{"formula": "amorphous Hf₀.₅Zr₀.₅O₂ film on amorphous SiO₂", "case": "O atom (bonded to 2 Zr at 2.02 to 2.06 Å and 1 Hf at 2.20 Å; 2.0 Å from the defect's centre; 3.5 Å into the amorphous Hf0.5Zr0.5O2 from the interface) at an O vacancy (charge 0; 2.7 Å into the amorphous Hf0.5Zr0.5O2 from the interface) in a stack", "xc": "PBEsol ΔSCF on HSE06 geometries", "remark": "atoms' shifts narrowly missed their lab check; one small model of the interface", "ΔE_B(O 1s) referenced to the average line position inside the a-Hf₀.₅Zr₀.₅O₂ layer without the defect [eV]": 0.21, "O 1s initial-state shift with respect to the average binding energy in the interior of the amorphous Hf₀.₅Zr₀.₅O₂ without the defect [eV]": 0.30, "core-hole relaxation contribution to the O 1s chemical shift vs. the defect-free a-Hf₀.₅Zr₀.₅O₂ interior average [eV]": -0.09}
{"formula": "YAl₃N₄", "sg": "Cm", "case": "Y-site Re, alloy with an ordered atomic arrangement", "xc": "G0W0 from r2SCAN + r2SCAN relaxation energies", "remark": "spin-orbit coupling matters here, and is left out; less sure for a partly filled d or f shell; the host's gap may be too narrow; not converged with the cell's size; not checked against measurements", "E(0/1+) - E_VBM [eV]": 2.90}
{"formula": "HfZrO₄", "sg": "Pc", "case": "Ti–Al complex (Ti_Hf–Al_Hf), polar o-phase, (001) planes stacked Hf/Zr/Hf/Zr, q = -1", "xc": "DFT (r2SCAN)", "remark": "such values missed their lab check", "O 1s binding energy shift relative to defect-free bulk in the initial-state approximation (single atom 1.0 Å from the defect centre) [eV]": -0.43, "O 1s binding energy shift relative to defect-free bulk in the initial-state approximation (single atom 1.6 Å from the defect centre) [eV]": -0.46, "O 1s binding energy shift from the defect-free crystal in the initial-state approximation, for one atom 2.4 Å from the defect centre (lower value of 2 site types at this distance) [eV]": -0.45, "initial-state ΔE_B(O 1s) w.r.t. perfect crystal (one atom at r = 2.4 Å from defect center, higher-valued of 2 site types at this r) [eV]": -0.11, "initial-state O 1s core-level binding-energy shift relative to the perfect crystal, averaged over 2 atoms 2.8 Å from the defect center [eV]": -0.30, "O 1s binding energy shift from the defect-free crystal in the initial-state approximation, for one atom 2.9 Å from the defect centre (lower value of 2 site types at this distance) [eV]": -0.13}
{"formula": "abstraction PtCl₂(CO)₂(g) + GeH₃(g) → PtCl(CO)₂(g) + GeH₃Cl(g)", "xc": "transition-state theory with Eckart tunneling on ωB97M-V//ωB97X-D3(BJ)", "remark": "not checked against measurements; overstated, as the saddle lies below the reactants; strong spin-orbit coupling is left out", "base-10 logarithm of the limiting high-pressure rate constant k_∞ in cm³ molecule⁻¹ s⁻¹ at 100 °C": -10.2, "base-10 logarithm of the limiting high-pressure rate constant k_∞ in cm³ molecule⁻¹ s⁻¹ at 200 °C": -10.8, "base-10 logarithm of the limiting high-pressure rate constant k_∞ in cm³ molecule⁻¹ s⁻¹ at 300 °C": -11.3, "base-10 logarithm of the limiting high-pressure rate constant k_∞ in cm³ molecule⁻¹ s⁻¹ at 400 °C": -11.6}
{"formula": "Sn atom dissolved interstitially in amorphous Zr₂Al₂O₇", "case": "defect charge +2, E_F at mid-gap, mean over cells (lowest-energy site in each)", "xc": "DD-PBE0 on r2SCAN geometries", "remark": "not checked against measurements; a learned potential made the glass", "solution energy referenced to the isolated Sn atom [eV]": -2.27}
{"formula": "a shorted capacitor of polar (Pca21) Hf0.5Zr0.5O2 (001) between RuAl(110) electrodes", "case": "8 cation planes thick, ordered alloy, CsCl-type RuAl strained to fit the film, abrupt single-domain model, polarization counted from cubic fluorite, with 1 O removed for each outermost cation at its top interface, polarized toward the top interface", "xc": "PBEsol on r2SCAN+rVV10 geometries", "remark": "not checked against measurements; a band edge may be pinned at the Fermi level", "change in electron barrier height at the top interface relative to the stoichiometric interface [eV]": -1.17}
{"formula": "β-Si3N4(0001) with 6.0 OH and 6.0 NH per nm², after adsorbing 2.7 HCl per nm²", "case": "1.50 nm² cell", "xc": "r2SCAN+rVV10", "remark": "a rebuilt layer, which a real surface needn't reach; the starting surface has a lower form", "mean Bader charge of added H bonded to 1 N [e]": 0.47, "⟨d(H–N)⟩ for added H bonded to 1 N [angstrom]": 1.030}
{"formula": "Si (Fd-3m) with Cd on 3.12% of the Si sites (1.5×10²¹ cm⁻³)", "case": "periodic array of neutral dopants, at the undoped r2SCAN lattice, no spin-orbit coupling", "xc": "LAK on r2SCAN geometries", "remark": "not checked against measurements; its carriers are neither clearly free nor bound; the valence band edge is ill-defined", "ΔE on doping of the lowest split VBM level [eV]": -0.619, "spectral weight in the lowest-energy level arising from valence band edge splitting [%]": 35, "doping-induced shift of the second-lowest VBM-derived level [eV]": 0.644, "SW of the 2nd-lowest VBM sublevel [%]": 60}
{"formula": "TaN(001)–amorphous Al₂O₃–TaN(001) junction with O added at an areal density of 4.8 nm⁻²", "case": "Ta atom (bonded to 1 O at 2.02 Å and 5 N at 2.14 to 2.34 Å; bonded to the added O; 4.3 Å into the electrode from the electrode's other outer plane) at interstitial O (3.3 Å into the electrode from the electrode's outer plane) in a stack", "xc": "r2SCAN ΔSCF", "remark": "atoms' shifts narrowly missed their lab check; one small model of the interface; the stack has a lower, rebuilt form; includes a wider rearrangement of the stack", "offset of the solid's Fermi-referenced Ta 4f binding energy from the vacuum-referenced Ta 4f ionization energy of gaseous TaF₅ [eV]": -11.80, "shift in the tantalum 4f binding energy from its average in the interior of the electrode in the structure without the defect [eV]": -0.06}
{"formula": "amorphous InGaO_x (In/Ga = 2/1)", "case": "H atom (of a hydroxyl; nearest O at 0.974 and 2.08 Å; its O has In at 2.17 Å (which has 6 O), In at 2.20 Å (6 O), In at 2.27 Å (6 O)) at an O vacancy holding two H (charge +2; as one H on metal and a hydroxyl; the missing O was bonded to 1 In and 2 Ga; nearest metals Ga at 2.0 Å, Ga at 2.1 Å, In at 2.4 Å, In at 3.0 Å and Ga at 3.7 Å)", "xc": "DFT (r2SCAN)", "remark": "such values missed their lab check, which had only other elements; a learned potential made the glass", "²H quadrupole coupling constant C_Q [MHz]": 0.271, "asymmetry parameter η of the electric field gradient tensor": 0.01}
{"formula": "the aqueous cleavage of the Si-Si bond of SiF3-SiH2PH2 (a cluster model of phosphorus-doped silicon) by OH⁻", "case": "3 further explicit waters, etchant at 1 mol/L, associative path", "xc": "DLPNO-CCSD(T)/CBS//B3LYP-D4 plus ωB97M-V/SMD solvation", "remark": "this method missed its lab check; no saddle was found, so a constrained structure stands in for it", "ΔG_TS1 referenced to the separate reactants (Si–O bond making and H transfer, T = 25 °C) [kJ mol⁻¹]": 47.5}
{"formula": "non-crystalline CaMgSi₂O₆", "case": "reaction Mg-O + NH3 → Mg-NH2 + H-O of one molecule with one Mg-O bond, at one 2.01 Å bond picked for a low transition state, with the attacked Mg bonded to 4 O, and the leaving O to 1 Si, 2 Mg and 1 Ca at angles of 87°, 113° and 126° to the bond, with the molecule beside it, before it reacts", "xc": "r2SCAN+rVV10", "remark": "a learned potential made the glass; other bonds change too", "leaving-group distance d(Mg–O_lg) at the attacked Mg [angstrom]": 2.06, "interatomic distance from the attacked Mg center to the N of the reacting molecule [angstrom]": 2.25, "distance between the attacking molecule's nitrogen and the transferring hydrogen [angstrom]": 1.02, "leaving O–transferred H separation [angstrom]": 3.71}
{"formula": "non-crystalline Al₃O₃N", "case": "reaction Al-N + H2 → Al-H + H-N of one molecule with one Al-N bond, once reacted, for a typical 1.85 Å bond whose attacked Al has 2 O and 2 N neighbours and whose leaving N has 4 Al neighbours at 85°, 107° and 125° to the bond", "xc": "r2SCAN+rVV10", "remark": "a learned potential made the glass; other bonds change too; the attacked bond doesn't fully break", "atoms-in-molecules (AIM) charge on the Al undergoing attack [e]": 2.44, "Bader charge q(N) of the leaving atom [e]": -2.07, "Bader charge q of the attacking H from the incoming molecule [e]": -0.80, "atoms-in-molecules (AIM) net charge of the transferred hydrogen [e]": 0.41}
{"formula": "B atom occupying an Ti site in amorphous TiN", "case": "mean of the per-site values", "xc": "DFT (r2SCAN)", "remark": "not checked against measurements; a learned potential made the glass; some hops differ from the host atom's; only 2 sites gave a value; sites were chosen for an easy hop of the host's atom", "binding energy to a neighboring Ti vacancy (positive = attractive) [eV]": 0.44, "activation energy offset from titanium self-diffusion by vacancy hopping (migration energy difference minus vacancy binding energy) [eV]": -0.25}
{"formula": "aqueous-phase attack of the HF₂⁻ ion that cleaves the Si–N bond of Si(NH₂)₃-NH₂ (a cluster representing silicon nitride)", "case": "4 additional explicit water molecules, 1 M etchant, associative pathway, not the lowest path found", "xc": "PBE0-D3(BJ)/SMD//B3LYP-D4", "remark": "this method missed its lab check; ωB97M-V's Si-N barriers are far below those from measured etch rates", "Δ‡G at 25 °C (greatest increase from the reactants or any preceding local minimum) [kJ mol⁻¹]": 29.9}
{"formula": "monoclinic HfO2", "sg": "P21/c", "case": "C on O's site next to Sn on Hf's site, on the O site with 4 Hf neighbours at a mean 2.20 Å, net spin 2 μB at charge 0 and 1 μB at charge -1, in a metastable form at charge 0", "xc": "HISS", "remark": "one charge is never the lowest (negative U); such barriers missed their lab check, and real ones can be far lower", "Marcus barrier height for electron trapping at the defect with charge 0 [eV]": 1.12}
{"formula": "wurtzite AlN with Ca on 16.7% of the cation sites and Ti on 16.7% of the cation sites", "case": "(0001) film at 0% biaxial strain, one quasi-random Al32Ca8Ti8N48 cell, uniform polarization reversal through the layered hexagonal structure", "xc": "HSE06 on r2SCAN+rVV10 geometries", "remark": "not checked against measurements", "switching barrier E_b [meV per formula unit]": 337.0}
{"formula": "hydrogen loss from adsorbed H₂O (H₂O* → OH* + H*) on the Rh(111) slab carrying 1.9 preadsorbed C5H4Me groups per nm²", "case": "1.57 nm² surface supercell", "xc": "optB88-vdW//rev-vdW-DF2", "remark": "the same calculation in rev-vdW-DF2 missed its lab check on clean surfaces' barriers", "E_TS − E_IS, with the adsorbed reactant as initial state [eV]": 0.80, "reverse activation barrier from the separately adsorbed products [eV]": 0.84, "transition-state energy relative to the gas-phase reactant [eV]": 0.34}
{"formula": "Σ7 (321)[-111] symmetric tilt grain boundary in bcc W", "case": "uniaxial strain normal to the GB at 0 K (transverse lattice clamped), 60-site supercell, 5.5 Å minimum lateral extent, 13 Å between boundaries, 450 eV cutoff, strain measured from the clean bicrystal", "xc": "DFT (r2SCAN)", "remark": "not fully relaxed", "largest void radius at 18% strain (measured to the nearest nucleus) [angstrom]": 3.2, "largest shear offset between neighbouring atoms at 18% strain [angstrom]": 2.3}
{"formula": "IrCl(CO)₃* → Ir(CO)₃* + Cl* on Al/Ir-terminated IrAl(110) with 3.9 preadsorbed C₂H₅ per nm²", "case": "1.02 nm² surface supercell", "xc": "RPBE//rev-vdW-DF2", "remark": "the saddle has no imaginary mode on a rigid slab; any barrier to entering the layer is left out", "transition-state energy relative to the gas-phase reactant [eV]": -0.02}
{"formula": "2H-MoS₂", "case": "vacancy–Cl complex (V_Mo–Cl_S), 2H polytype, at the measured lattice, charge -3, atom: Cl with 2 Mo at 2.45 to 2.46 Å and 5 S at 3.08 to 3.17 Å, part of the defect", "xc": "HSE06 ΔSCF on r2SCAN geometries", "remark": "such values missed their lab check, which had only other elements", "Cl 2p BE shift referenced to the chlorine-on-sulfur defect with charge +1 [eV]": -3.05}
{"formula": "zinc-blende AlAs", "sg": "F-43m", "case": "C on As's site next to interstitial H, charge -2, C2v symmetry, local vibrational mode: the highest of 14, an asymmetric Al-H-Al stretch", "xc": "PBEsol at r2SCAN's lattice", "harmonic vibrational frequency (64-site supercell, single k-point) [cm⁻¹]": 1163}
{"formula": "added silver atom in sp²-hybridized amorphous BN", "case": "+1 charge state, average over supercells", "xc": "DFT (r2SCAN)", "remark": "the glass is a bond-switching model", "QTAIM charge of Ag at the transition state of migration [e]": 0.58, "saddle-point net spin moment for migration [Bohr magnetons]": 0.0, "distance between Ag and the closest neighboring atom in the activated state of migration [angstrom]": 2.23, "strain energy of the glass at the transition state of migration [eV]": -1.69}
{"formula": "AlN", "case": "Al-site Ir, charge -2, spin 1, about C3v symmetry, nucleus: Al with 4 N at 1.82 to 1.91 Å, 3.48 Å from the atom with the most spin, mean of 3 alike", "xc": "hybrid DFT (HSE06)", "remark": "the isotropic part lacks core polarization", "²⁷Al principal hyperfine constant A_ii (smallest in magnitude) [MHz]": -1.90, "principal ²⁷Al hyperfine coupling of second-largest magnitude [MHz]": -2.68, "largest-magnitude principal value of the ²⁷Al hyperfine tensor [MHz]": -3.05}
{"formula": "h-BN", "sg": "P63/mmc", "case": "O on N's site next to Si on B's site, at the measured lattice, charge -2, C1 symmetry", "xc": "DFT-PBEsol", "shortest O–B bond length at the defect [angstrom]": 1.362}
{"formula": "Ti₂AlN", "sg": "P6₃/mmc", "case": "Cl in an interstitial position, lowest-energy site, Cl coordinated by 2 Ti and 3 Al, relative to gas-phase Cl₂", "xc": "PBEsol on rescaled r2SCAN geometries", "remark": "not checked against measurements", "solution energy without ZPE correction [eV]": 1.80, "energy of solution corrected for zero-point vibrations using r2SCAN frequencies [eV]": 1.84}
{"formula": "amorphous Ga-Zn oxide (Ga:Zn = 1:5)", "case": "O atom (bonded to 1 Ga and 2 Zn; 3.04 Å from the defect) at an O vacancy (charge +2; the missing O was bonded to 1 Ga and 3 Zn; nearest metals Zn at 2.3 Å, Zn at 2.4 Å, Zn at 2.5 Å, Ga at 3.1 Å and Zn at 3.4 Å)", "xc": "LAK on r2SCAN geometries", "remark": "such values missed their lab check; a learned potential made the glass; includes a lasting rearrangement of the glass", "¹⁷O C_Q [MHz]": -4.66}
{"formula": "Ru-for-Mo substitution at the commensurate tetragonal MoSi₂(110)/β-Si₃N₄(0001) interface", "case": "1 solute per 0.53 nm², 3:1 surface unit cell match, twist angle 29.9°, Si₃N₄ strain 3.1% and 2.8%", "xc": "DFT (r2SCAN)", "remark": "not checked against measurements; an idealized interface, with no sites tried inside the Si3N4; the fracture surfaces are metastable", "free surface segregation energy, bulk MoSi₂ substitutional site → MoSi₂ fracture surface (negative when surface-bound) [eV]": -1.69}
{"formula": "TiSi₂", "sg": "Cmcm", "case": "Sbᵢ migration, cell edges ordered a < c < b", "xc": "DFT (r2SCAN)", "remark": "not checked against measurements", "energy barrier for migration parallel to [001] [eV]": 2.37, "migration energy in the (010) plane [eV]": 2.48, "upper bound on the 3D migration barrier [eV]": 3.94, "solution energy at the highest saddle point, relative to bulk Sb [eV]": 8.68}
{"formula": "elementary step SiH₂Cl₂* → SiH₂Cl* + Cl* on CoSi(100) (Co/Si termination) precovered with 1.9 ethylcyclopentadienyl (EtCp) per nm²", "case": "1.56 nm² surface supercell", "xc": "RPBE//rev-vdW-DF2", "remark": "the barrier may be too high, as the path starts above the reactants' lowest state; the clean surface's value is doubtful; the clean surface's cell may differ in width", "coverage-induced shift of the transition-state energy from its clean-surface value, both relative to the gas phase [eV]": 0.31}
{"formula": "amorphous InGaZnO_x (In/Ga/Zn molar ratio 1/2/1)", "case": "H atom (neighbours Ga at 1.65 Å (which has 3 O), Zn at 1.76 Å (3 O); nearest O at 2.59 and 2.68 Å) at an O vacancy holding one H (charge 0; as H on metal; the missing O was bonded to 2 Ga and 1 Zn; nearest metals Zn at 1.7 Å, Ga at 1.9 Å, Ga at 1.9 Å, Ga at 3.1 Å and Zn at 3.3 Å)", "xc": "DFT (r2SCAN)", "remark": "not checked against measurements; a learned potential made the glass; it may ionize in a larger cell; this form is never the stable one in HSE06", "A_iso(¹H) [MHz]": 138, "A_min(¹H) (hyperfine principal value of smallest magnitude) [MHz]": 129, "intermediate-magnitude principal value of the ¹H hyperfine tensor [MHz]": 131, "principal ¹H hyperfine coupling constant of greatest magnitude [MHz]": 154}
{"formula": "SiO₂ film on (11̄00)-oriented 4H-SiC", "case": "O atom (bonded to 1 C at 1.45 Å and 1 Si at 1.64 Å with an angle of 124°; 3.1 Å from the defect's centre; 1.1 Å into the amorphous SiO2 from the interface) at interstitial H (charge 0; spin moment 1 μB; 0.1 Å into the 4H-SiC from the interface) in a stack", "xc": "PBEsol ΔSCF on HSE06 geometries", "remark": "atoms' shifts narrowly missed their lab check; one small model of the interface; the mean of any spin-split line", "O 1s chemical shift relative to the same atom in the absence of the defect [eV]": 0.10}